When CdAl7Ir2Ca2 in P2/m is calculated with r²SCAN, the mean Ca-site bond distance (CN = 13) is 3.282 Å.